Task: estimate the PBEsol result for a neutral Fe vacancy (site 1 of 4) in Fe4Co3PtNi2 (Amm2) (50-atom cell).
Answer: mean outward shift of the defect site's first shell of neighbours -0.036 Å and largest shift of a host atom 0.119 Å

Q: What does r²SCAN give for neutral V_{In} (9-fold site) in trigonal In₅NiLa₃ (No. 157) (27-site supercell)?
A: The mean outward shift of the defect site's first shell of neighbours is -0.041 Å and the largest shift of a host atom is 0.097 Å.

Q: What does PBEsol give for neutral V_{O} in calcite-type FeBO₃ (No. 167) (40-site supercell)?
A: The mean outward shift of the defect site's first shell of neighbours is 0.584 Å and the largest shift of a host atom is 0.588 Å.

Task: estimate the r²SCAN result for neutral V_{Sn} (8-fold site) in tetragonal Sn₂HfSiO₈ (No. 119) (48-site supercell).
Answer: mean outward shift of the defect site's first shell of neighbours 0.329 Å and largest shift of a host atom 0.435 Å

Task: estimate the r²SCAN result for neutral P_{As} (site 2 of 3) in orthorhombic Nb₃As₂P (No. 44) (36-site supercell).
Answer: mean outward shift of the defect site's first shell of neighbours -0.043 Å and largest shift of a host atom 0.045 Å

Q: What does r²SCAN give for neutral V_{Sc} (next to 3 Al, 7 Ga and 3 Pt) in monoclinic AlGa₃Pt₂Sc₂ (No. 8) (32-site supercell)?
A: The mean outward shift of the defect site's first shell of neighbours is -0.056 Å and the largest shift of a host atom is 0.206 Å.

Task: estimate the r²SCAN result for a neutral Ru-on-Ta antisite in Ta2W2Ru (I4/mmm) (25-atom cell).
Answer: mean outward shift of the defect site's first shell of neighbours 0.000 Å and largest shift of a host atom 0.139 Å

Q: What does r²SCAN give for neutral In_{La} in tetragonal Al₄InZn₃La₂ (No. 115) (30-site supercell)?
A: The mean outward shift of the defect site's first shell of neighbours is 0.005 Å and the largest shift of a host atom is 0.121 Å.

Q: What does r²SCAN give for neutral V_{Sn} (next to 8 In and 4 Sn) in tetragonal Sn₅In₄ (No. 139) (27-site supercell)?
A: The mean outward shift of the defect site's first shell of neighbours is -0.057 Å and the largest shift of a host atom is 0.058 Å.

Task: estimate the r²SCAN result for a neutral O vacancy (site 2 of 4) in WV2IrO8 (Imm2) (36-atom cell).
Answer: mean outward shift of the defect site's first shell of neighbours -0.086 Å and largest shift of a host atom 0.393 Å

Q: What does r²SCAN give for neutral Ag_{Zn} (next to 2 Ag, 1 La and 11 Zn) in triclinic Zn₁₀Ag₂La (No. 2) (26-site supercell)?
A: The mean outward shift of the defect site's first shell of neighbours is 0.014 Å and the largest shift of a host atom is 0.124 Å.

Task: estimate the r²SCAN result for neutral V_{Au} in cubic AuSr₂Sb (No. 225) (32-site supercell).
Answer: mean outward shift of the defect site's first shell of neighbours 0.054 Å and largest shift of a host atom 0.055 Å

Task: estimate the r²SCAN result for neutral Ni_{V} in cubic Ni₃VSe₄ (No. 215) (32-site supercell).
Answer: mean outward shift of the defect site's first shell of neighbours -0.024 Å and largest shift of a host atom 0.028 Å

Q: What does r²SCAN give for a neutral Ta vacancy (site 1 of 3) in Ta5WMo6 (Immm) (24-atom cell)?
A: The mean outward shift of the defect site's first shell of neighbours is -0.051 Å and the largest shift of a host atom is 0.058 Å.

Q: What does r²SCAN give for a neutral Fe-on-V antisite in VFe6Ir (P4/mmm) (32-atom cell) (remark: doubtful)?
A: The mean outward shift of the defect site's first shell of neighbours is -0.015 Å and the largest shift of a host atom is 0.016 Å.

Task: estimate the r²SCAN result for neutral V_{Sn} (next to 1 Ge and 3 Si) in monoclinic Si₃Ge₂Sn (No. 6) (24-site supercell).
Answer: mean outward shift of the defect site's first shell of neighbours -0.744 Å and largest shift of a host atom 2.612 Å

Task: estimate the r²SCAN result for neutral V_{Se} in monoclinic Sr₄GeSeI₂ (No. 10) (32-site supercell).
Answer: mean outward shift of the defect site's first shell of neighbours -0.020 Å and largest shift of a host atom 0.047 Å

Q: What does r²SCAN give for a neutral Nb-on-Ta antisite in TaNb2W3C3 (P3m1) (36-atom cell)?
A: The mean outward shift of the defect site's first shell of neighbours is 0.012 Å and the largest shift of a host atom is 0.012 Å.

Q: What does r²SCAN give for neutral V_{Ti} in cubic Ti₃TaSr₄O₁₂ (No. 229) (40-site supercell)?
A: The mean outward shift of the defect site's first shell of neighbours is 0.102 Å and the largest shift of a host atom is 0.168 Å.

Q: What does r²SCAN give for neutral V_{Pd} in B2 PdCa (32-site supercell)?
A: The mean outward shift of the defect site's first shell of neighbours is 0.028 Å and the largest shift of a host atom is 0.028 Å.

Task: estimate the r²SCAN result for neutral V_{Ir} in tetragonal Ir₂TaMg (No. 123) (32-site supercell).
Answer: mean outward shift of the defect site's first shell of neighbours -0.032 Å and largest shift of a host atom 0.115 Å

Q: What does r²SCAN give for neutral V_{Sr} (12-fold site) in monoclinic Mg₂Sr₅Ba₅ (No. 12) (36-site supercell)?
A: The mean outward shift of the defect site's first shell of neighbours is -0.016 Å and the largest shift of a host atom is 0.093 Å.

Q: What does r²SCAN give for neutral V_{Ca} (site 2 of 2) in monoclinic Ca₄SrS₅ (No. 12) (30-site supercell)?
A: The mean outward shift of the defect site's first shell of neighbours is 0.116 Å and the largest shift of a host atom is 0.152 Å.

Task: estimate the PBEsol result for neutral V_{In} (next to 2 N and 2 P) in monoclinic Al₂In₂N₃P (No. 6) (biaxially strained by -2.4% in the (001) plane (ordered-cell indices), supercell of 32 atoms).
Answer: mean outward shift of the defect site's first shell of neighbours -0.293 Å and largest shift of a host atom 0.674 Å